DFT results

crystal & system & theory & result \\
\hline
gaseous Sn(nBu)Cl3 & name: butyltrichlorotin & ωB97M-V without VV10//ωB97X-D3(BJ) & electric dipole moment 3.89 D \\
gaseous Hf(OSiH3)(CH3)Cp2 & - & ωB97X-D3(BJ) & electric dipole moment 2.39 D \\
gaseous GaMe(NHtBu) & name: (tert-butylamido)(methyl)gallium & ωB97M-V without VV10//ωB97X-D3(BJ) & electric dipole moment 0.49 D \\
gaseous BMe2Et & - & PBE0-D3(BJ) & electric dipole moment 0.05 D; energy of the highest occupied molecular orbital -8.10 eV; calculated energy difference between the LUMO and the HOMO 7.88 eV; E_ZPVE 371.7 kJ mol⁻¹; standard molar entropy at 298 K 355 J/(mol K); strongest IR band position (harmonic) 1325 1/cm \\
gaseous P(iBu)Cl2 & - & PBE0-D3(BJ) & electric dipole moment 2.53 D; energy of the highest occupied molecular orbital -7.34 eV; calculated energy difference between the LUMO and the HOMO 6.42 eV; E_ZPVE 331.3 kJ mol⁻¹; standard molar entropy at 298 K 409 J/(mol K); strongest IR band position (harmonic) 515 1/cm \\
gaseous TaF4(OSiMe3) & name: tetrafluoro(trimethylsiloxo)tantalum & ωB97M-V without VV10//ωB97X-D3(BJ) & electric dipole moment 4.15 D \\
gaseous NbI & - & PBE0-D3(BJ) & electric dipole moment 4.11 D; energy of the highest occupied molecular orbital -5.37 eV; calculated energy difference between the LUMO and the HOMO 2.64 eV; E_ZPVE 1.3 kJ mol⁻¹; standard molar entropy at 298 K 277 J/(mol K); strongest IR band position (harmonic) 223 1/cm \\
gaseous Ru(EtCp)(SiH3) & - & ωB97X-D3(BJ) & electric dipole moment 1.65 D \\
gaseous Ti(C5Me5)(C3H3N2)Cl2 (C3H3N2 has SMILES c1cn[n-]c1) & from the crystal with space group P21/c, 4 formula units per primitive cell & rev-vdW-DF2 & electric dipole moment 5.43 D; average Ti–Cl bond length 2.271 Å; average Ti–N bond length 2.054 Å; average Ti–C bond length 2.376 Å \\
an isolated pair of neutral Na and Co atoms & lowest electronic state found, positive if the Co end is positive & scalar-relativistic r²SCAN & dipole moment at R = 1.6 Å -3.49 D; dipole moment at R = 1.8 Å -3.63 D; dipole moment at R = 2 Å -3.87 D; dipole moment at R = 2.2 Å -4.15 D \\
gaseous AlMeCl2(thf) & thf: tetrahydrofuran & PBE0-D3(BJ) & electric dipole moment 6.74 D; energy of the highest occupied molecular orbital -7.84 eV; calculated energy difference between the LUMO and the HOMO 7.29 eV; E_ZPVE 417.1 kJ mol⁻¹; standard molar entropy at 298 K 459 J/(mol K); strongest IR band position (harmonic) 696 1/cm \\
gaseous MgCp(NEt2) & - & PBE0-D3(BJ) & electric dipole moment 0.50 D; energy of the highest occupied molecular orbital -5.14 eV; calculated energy difference between the LUMO and the HOMO 4.82 eV; E_ZPVE 580.4 kJ mol⁻¹; standard molar entropy at 298 K 470 J/(mol K); strongest IR band position (harmonic) 802 1/cm \\
pair of neutral Sr and W atoms in vacuum & lowest electronic state found, positive if the W end is positive & scalar-relativistic r²SCAN & dipole moment at R = 1.4 Å -0.64 D; dipole moment at R = 1.5 Å -1.00 D; dipole moment at R = 1.6 Å -1.61 D; dipole moment at R = 1.8 Å -3.13 D; dipole moment at R = 2 Å -5.45 D; dipole moment at R = 2.2 Å -5.26 D \\
gaseous BCl2(OH2) & name: aquadichloroboron & ωB97M-V without VV10//ωB97X-D3(BJ) & electric dipole moment 4.48 D \\
gaseous ZnEt2(py) & name: diethyl(pyridine)zinc & ωB97M-V without VV10//ωB97X-D3(BJ) & electric dipole moment 5.12 D \\
pair of neutral Co and La atoms in vacuum & lowest electronic state found, positive if the La end is positive & scalar-relativistic r²SCAN & dipole moment at R = 0.3 Å -0.49 D; dipole moment at R = 0.35 Å -0.06 D; dipole moment at R = 0.4 Å -0.20 D; dipole moment at R = 0.45 Å 0.02 D; dipole moment at R = 0.5 Å 0.11 D; dipole moment at R = 0.6 Å -0.61 D \\
pair of neutral Be and Ru atoms in vacuum & lowest electronic state found, positive if the Ru end is positive & scalar-relativistic r²SCAN & dipole moment at R = 0.125 Å 1.78 D; dipole moment at R = 0.15 Å 1.80 D; dipole moment at R = 0.2 Å 1.81 D; dipole moment at R = 0.25 Å 1.83 D; dipole moment at R = 0.3 Å 1.85 D; dipole moment at R = 0.35 Å 2.00 D \\
pair of neutral O and F atoms in vacuum & lowest electronic state found, positive if the F end is positive & scalar-relativistic r²SCAN & dipole moment at R = 0.07 Å -0.14 D; dipole moment at R = 0.1 Å -0.24 D; dipole moment at R = 0.125 Å -0.31 D; dipole moment at R = 0.15 Å -0.38 D; dipole moment at R = 0.2 Å -0.49 D; dipole moment at R = 0.25 Å -0.42 D \\
gaseous SiH2ClN(CH3)2 & - & ωB97X-D3(BJ) & electric dipole moment 2.21 D \\
gaseous Pt(PMe3)4 & - & PBE0-D3(BJ) & electric dipole moment 0.00 D; energy of the highest occupied molecular orbital -4.53 eV; calculated energy difference between the LUMO and the HOMO 4.20 eV; E_ZPVE 1198.7 kJ mol⁻¹; standard molar entropy at 298 K 787 J/(mol K); strongest IR band position (harmonic) 946 1/cm \\
pair of neutral Sr and Lu atoms in vacuum & lowest electronic state found, positive if the Lu end is positive & scalar-relativistic r²SCAN & dipole moment at R = 0.8 Å -2.30 D; dipole moment at R = 0.9 Å -1.63 D; dipole moment at R = 1 Å -0.88 D; dipole moment at R = 1.1 Å -0.23 D; dipole moment at R = 1.2 Å -0.27 D; dipole moment at R = 1.3 Å -0.59 D \\
pair of neutral Li and Bi atoms in vacuum & lowest electronic state found, positive if the Bi end is positive & scalar-relativistic r²SCAN & dipole moment at R = 0.125 Å 0.05 D; dipole moment at R = 0.15 Å 0.04 D; dipole moment at R = 0.2 Å -0.03 D; dipole moment at R = 0.25 Å -0.17 D; dipole moment at R = 0.3 Å -0.30 D; dipole moment at R = 0.35 Å -0.31 D \\
gaseous W(C6H9)(C5H5)(CO)2 (C6H9 has SMILES C1=CCCC[CH-]1) & from the crystal with space group P21/c, 4 formula units per primitive cell, hypothetical packing copied from the Cr analogue & rev-vdW-DF2 & electric dipole moment 4.84 D; average W–C bond length 2.265 Å \\
gaseous ZnMe(CH2tBu) & name: methyl(neopentyl)zinc & ωB97M-V without VV10//ωB97X-D3(BJ) & electric dipole moment 0.28 D \\
gaseous Si(CH3)2(N(CH3)2)(OSiH2OSiH2OH) & - & ωB97X-D3(BJ) & electric dipole moment 3.46 D \\
gaseous BCl2(NMe3) & name: dichloro(trimethylamine)boron & ωB97M-V without VV10//ωB97X-D3(BJ) & electric dipole moment 6.41 D \\
an isolated pair of neutral Ne and Rh atoms & lowest electronic state found, positive if the Rh end is positive & scalar-relativistic r²SCAN & dipole moment at R = 1.1 Å -3.14 D; dipole moment at R = 1.2 Å -2.50 D; dipole moment at R = 1.3 Å -1.89 D; dipole moment at R = 1.4 Å -2.03 D; dipole moment at R = 1.5 Å -1.58 D; dipole moment at R = 1.6 Å -1.08 D \\
gaseous GeF3Cl & name: chlorotrifluorogermane & ωB97M-V without VV10//ωB97X-D3(BJ) & electric dipole moment 1.33 D \\
gaseous Ta(CH3CH(CH3)O)Cl4 & - & ωB97X-D3(BJ) & electric dipole moment 4.28 D \\
gaseous CuCl(CO) & - & PBE0-D3(BJ) & electric dipole moment 4.49 D; energy of the highest occupied molecular orbital -7.97 eV; calculated energy difference between the LUMO and the HOMO 5.42 eV; E_ZPVE 24.3 kJ mol⁻¹; standard molar entropy at 298 K 290 J/(mol K); strongest IR band position (harmonic) 2240 1/cm \\
gaseous Be(NEtMe)2 & - & PBE0-D3(BJ) & electric dipole moment 0.24 D; energy of the highest occupied molecular orbital -6.00 eV; calculated energy difference between the LUMO and the HOMO 5.79 eV; E_ZPVE 584.9 kJ mol⁻¹; standard molar entropy at 298 K 451 J/(mol K); strongest IR band position (harmonic) 2970 1/cm \\
gaseous WO2(OMe)2 & name: dimethoxodioxotungsten & ωB97M-V without VV10//ωB97X-D3(BJ) & electric dipole moment 3.42 D \\